First-principles data

When MgO3Zn2 (P63mc, no. 186) is calculated with PBEsol, the density is 4.738 g/cm³, the mean distance to the nearest neighbour is 1.973 Å, the lattice constant a is 3.256 Å and the lattice constant c is 15.50 Å.

When BaBiFe2P (I4mm, no. 107) is calculated with PBEsol, the density is 7.847 g/cm³, the mean distance to the nearest neighbour is 2.477 Å, the lattice constant a is 3.884 Å, the lattice constant c is 13.72 Å and the mean distance from the Bi site to its 4 nearest neighbours is 2.569 Å.

We ran PBE on hexagonal close-packed columbium and found that its density is 8.285 g/cm³, its mean distance to the nearest neighbour is 2.868 Å, its lattice constant a is 2.868 Å, its lattice constant c is 5.229 Å and its shortest distance from Nb to another atom is 2.868 Å. When Nb (bc cubic, Im-3m) is measured, the density is 8.57 g/cm³ (293 K).

We ran PBEsol on Ta2ZrC3 (I4/mmm) and found that its density is 11.79 g/cm³, its mean distance to the nearest neighbour is 2.226 Å, its lattice constant a is 3.193 Å, its lattice constant c is 13.51 Å and its mean distance from the Ta site to its 6 nearest neighbours is 2.249 Å.

We ran PBE on TiC (P3m1) and found that its density is 3.626 g/cm³, its mean distance to the nearest neighbour is 1.831 Å, its lattice constant a is 3.302 Å, its lattice constant c is 8.712 Å and its mean distance from the Ti site to its first shell of neighbours is 2.044 Å. Measurements on TiC (fcc, Fm-3m) find a density of 4.93 g/cm³.

When cubic strontium titanium oxide (Pm-3m, no. 221) (-1% biaxial strain parallel to (001)) is calculated with PBE, the density is 5.045 g/cm³, the mean distance to the nearest neighbour is 2.119 Å, the shortest distance from O to its first shell of neighbours is 1.951 Å, the longest distance from O to its first shell of neighbours is 1.983 Å and the strain normal to the (001) plane is 0.647 %. Measurements on unstrained SrTiO3 (Pm-3m) find a density of 5.13 g/cm³ (synthetic).

We ran PBEsol on TiO2 (titanium(IV) oxide) (Fd-3m, no. 227) (-2.4% biaxial strain parallel to (001)) and found that its density is 1.849 g/cm³, its mean distance to the nearest neighbour is 1.801 Å, its shortest distance from O to its first shell of neighbours is 1.801 Å, its longest distance from O to its first shell of neighbours is 1.801 Å and its strain normal to the (001) plane is 3.701 %. In the lab, unstrained TiO2 (rutile, P42/mnm) shows a density of 4.23 g/cm³.

When sudburyite (palladium monoantimonide) is calculated with PBEsol (remark: doubtful), the density is 9.410 g/cm³. Measurements on it find a density of 9.41 g/cm³ (sudburyite, calculated from X-ray cell).

When C2Co6LiTi (P4/mmm, no. 123) is calculated with PBEsol, the density is 7.057 g/cm³, the mean distance to the nearest neighbour is 1.994 Å, the lattice constant a is 3.698 Å, the lattice constant c is 7.442 Å and the mean distance from the Li site to its 12 nearest neighbours is 2.666 Å.

When GeS2Sn (Cmc21, no. 36) is calculated with rev-vdW-DF2, the density is 4.565 g/cm³, the mean distance to the nearest neighbour is 2.484 Å, the lattice constant a is 5.659 Å, the lattice constant b is 5.750 Å, the lattice constant c is 11.42 Å and the mean distance from the S site to its first shell of neighbours is 2.512 Å.

We ran PBEsol on inverse Heusler Mn2CoAl (F-43m) (+2.4% biaxial strain in the (001) plane) (remark: doubtful) and found that its density is 7.035 g/cm³, its mean distance to the nearest neighbour is 2.468 Å, its shortest distance from Mn to its first shell of neighbours is 2.468 Å, its longest distance from Mn to its first shell of neighbours is 2.468 Å and its strain normal to the (001) plane is -2.026 %.

When BInN2 (P-6m2, no. 187) is calculated with rev-vdW-DF2, the density is 4.409 g/cm³, the mean distance to the nearest neighbour is 1.878 Å, the lattice constant a is 3.254 Å, the lattice constant c is 6.312 Å and the mean distance from the In site to its 3 nearest neighbours is 1.878 Å.

We ran PBEsol on GeSSe (P1) and found that its density is 4.048 g/cm³, its mean distance to the nearest neighbour is 2.285 Å, its lattice constant a is 6.108 Å, its lattice constant b is 6.196 Å and its lattice constant c is 8.047 Å. In experiments on GeSSe (α), the density is 4 g/cm³.

We ran PBEsol on Tl2Cu2Cl3Br3 (Cm) and found that its density is 5.989 g/cm³, its mean distance to the nearest neighbour is 2.518 Å, its lattice constant a is 11.75 Å, its lattice constant b is 6.774 Å, its lattice constant c is 6.165 Å and its β of the conventional cell is 94.71 °.

When Ba2O6SnTi (P4mm, no. 99) is calculated with PBE, the density is 6.415 g/cm³, the mean distance to the nearest neighbour is 2.149 Å, the lattice constant a is 5.760 Å, the lattice constant c is 4.192 Å and the shortest distance from Sn to another atom is 2.087 Å.

When zinc-blende InSb (F-43m) is calculated with r2SCAN, the density is 5.572 g/cm³, the mean distance to the nearest neighbour is 2.840 Å, the lattice constant a is 6.558 Å and the mean distance from the In site to its 4 nearest neighbours is 2.840 Å. Experiment gives it a density of 5770 kg/m³, or 5.77 g/cm³ (cubic -43m) and a = 6.479 Å (298 K).

When Pb3Si3Sn2 (P3m1, no. 156) is calculated with PBEsol, the density is 6.404 g/cm³, the mean distance to the nearest neighbour is 2.623 Å, the lattice constant a is 4.399 Å, the lattice constant c is 14.60 Å and the mean distance from the Pb site to its 4 nearest neighbours is 2.757 Å.

We ran PBEsol on Cd2F6Hg (C2/m, no. 12) and found that its density is 7.387 g/cm³, its mean distance to the nearest neighbour is 2.340 Å, its lattice constant a is 6.672 Å, its lattice constant b is 11.56 Å, its lattice constant c is 6.672 Å and its β of the conventional cell is 109.5 °.

When Al7N4P3 (R3m) is calculated with PBEsol, the density is 2.833 g/cm³, the mean distance to the nearest neighbour is 2.029 Å, the lattice constant a is 3.374 Å, the lattice constant c is 60.26 Å and the mean distance from the Al site to its first shell of neighbours is 2.081 Å.

When BGa2N4Y (P3m1, no. 156) is calculated with rev-vdW-DF2, the density is 5.626 g/cm³, the mean distance to the nearest neighbour is 1.839 Å, the lattice constant a is 3.136 Å, the lattice constant c is 10.23 Å and the mean distance from the Y site to its 3 nearest neighbours is 2.166 Å.

When NbO6Pb2Zr (P4/mmm, no. 123) is calculated with PBE, the density is 8.145 g/cm³, the mean distance to the nearest neighbour is 2.223 Å, the lattice constant a is 4.136 Å, the lattice constant c is 8.278 Å and the mean distance from the Nb site to its 6 nearest neighbours is 2.050 Å.

When InP3Sc2 (P-6m2, no. 187) is calculated with r2SCAN, the density is 4.129 g/cm³, the mean distance to the nearest neighbour is 2.690 Å, the lattice constant a is 3.788 Å, the lattice constant c is 9.633 Å and the mean distance from the In site to its 6 nearest neighbours is 2.762 Å.

We ran rev-vdW-DF2 on CuPbSTe (R3m, no. 160) and found that its density is 7.188 g/cm³, its mean distance to the nearest neighbour is 2.430 Å, its lattice constant a is 3.481 Å, its lattice constant c is 28.43 Å and its mean distance from the Cu site to its 3 nearest neighbours is 2.216 Å.

When KMnF3 (potassium trifluoromanganate) (P4/mmm, no. 123) is calculated with PBEsol, the density is 3.458 g/cm³, the mean distance to the nearest neighbour is 2.257 Å, the lattice constant a is 4.175 Å, the lattice constant c is 4.162 Å and the mean distance from the Mn site to its 6 nearest neighbours is 2.085 Å. In the lab, KMnF3 (perovskite, Pm-3m) shows a density of 3.38 g/cm³ (X-ray density).